Simulation summary

HISS gives a substitutional Zn impurity at the Al site in AlOSc3 (Pm-3m) (1 in 8) a density of states within about 0.4 eV of the Fermi level of 0.546 states/eV per atom.
GGA-PBEsol predicts that Ni5SiZr (P4/mmm) has a density of states within about 0.4 eV of the Fermi level of 0.335 states/eV per atom.
BEEF-vdW gives FeIrTi2 (Fm-3m) a density of states within about 0.4 eV of the Fermi level of 0.693 states/eV per atom, a spin polarisation near the Fermi level of 40.43 % and a largest spin moment on one atom of 1.413 μB.
MS-PBEl predicts that a neutral vacant Ag site in AgMg2Ni (Fm-3m) (32-atom cell) has a density of states within about 0.4 eV of the Fermi level of 0.433 states/eV per atom.
GGA-PBEsol predicts that Hf3MnSn2Zr3 (P31m) has a density of states within about 0.4 eV of the Fermi level of 0.992 states/eV per atom.
HSE06+D3(BJ) gives PdNb2Se3S3 (Cm) a density of states within about 0.4 eV of the Fermi level of 0.127 states/eV per atom.
r²SCAN gives N4TaZr4 (I4/m) a density of states within about 0.4 eV of the Fermi level of 0.301 states/eV per atom.
r2SCAN+D3(BJ)-ATM+SOC gives a neutral vacant Hf site in C4HfNb2V (I4/mmm) (32-atom cell) a density of states within about 0.4 eV of the Fermi level of 0.342 states/eV per atom.
optB88-vdW gives Mn2Co3NiAu2N (Fmm2) a density of states within about 0.4 eV of the Fermi level of 0.829 states/eV per atom, a spin polarisation near the Fermi level of -21.23 % and a largest spin moment on one atom of 2.907 μB.
vdW-DF2 predicts that a substitutional Re impurity at the vanadium site in D022 vanadium trialuminide (1 in 9) has a density of states within about 0.4 eV of the Fermi level of 0.396 states/eV per atom.
optB88-vdW predicts that neutral antisite Sn on the Si sublattice (site 4 of 5) in CSi5Sn2 (Pm) (32-atom cell) has a density of states within about 0.4 eV of the Fermi level of 0.223 states/eV per atom.
r²SCAN gives GeMn3Nb2 (P63/mmc) a density of states within about 0.4 eV of the Fermi level of 0.844 states/eV per atom, a spin polarisation near the Fermi level of 0.38 % and a largest spin moment on one atom of 2.107 μB.
HISS gives a substitutional Se impurity at the Sb site in CuMgSb (Cmc21) (1 in 8) a density of states within about 0.4 eV of the Fermi level of 0.128 states/eV per atom.
r²SCAN predicts that a substitutional Os impurity at the Ru site in pyrochlore Ca2O7Ru2 (1 in 8) (remark: doubtful: the cells may be in different spin or electronic states, so their differences needn't come from the stated change) has a density of states within about 0.4 eV of the Fermi level of 0.348 states/eV per atom.
HSE06 gives a neutral vacant Ca site in CaNi4Sn2Sr (P-6m2) (32-atom cell) a density of states within about 0.4 eV of the Fermi level of 0.487 states/eV per atom.
r²SCAN gives a substitutional F impurity at the N site (next to 2 Nb and 3 Ta) in ordered Ta0.5Nb0.5N (P321) (1 in 18) a density of states within about 0.4 eV of the Fermi level of 0.239 states/eV per atom.
r²SCAN predicts that PRuTa (Pnma) has a density of states within about 0.4 eV of the Fermi level of 0.299 states/eV per atom.
SCAN gives a neutral native Rh interstitial in Ca2Rh3RuSi4 (P-4m2) (30-atom cell) a density of states within about 0.4 eV of the Fermi level of 0.365 states/eV per atom.
HSE12s gives a neutral vacant Sn site in Au2In6Sn (P-3m1) (36-atom cell) a density of states within about 0.4 eV of the Fermi level of 0.349 states/eV per atom.
AM05 gives a neutral Se vacancy (5-fold site) in Ba3MgLa3Se8 (R-3m) (30-atom cell) a density of states within about 0.4 eV of the Fermi level of 0.401 states/eV per atom.
GGA-PBEsol predicts that Ge4N3Sc10 (I4/mmm) has a density of states within about 0.4 eV of the Fermi level of 0.588 states/eV per atom.
GGA-PBEsol gives a substitutional Al impurity at the Sn site (site 5 of 7) in ordered Sn0.4375Ge0.375Si0.1875 (P3m1) (1 in 21) a density of states within about 0.4 eV of the Fermi level of 0.156 states/eV per atom.
rev-vdW-DF2 gives a neutral vacant Y site (site 2 of 2) in CaHfP4Y2 (P2/m) (32-atom cell) a density of states within about 0.4 eV of the Fermi level of 0.375 states/eV per atom.
HSE06 gives a substitutional W impurity at the Ta site in C2Mo2NbTa (P3m1) (1 in 4) a density of states within about 0.4 eV of the Fermi level of 0.309 states/eV per atom.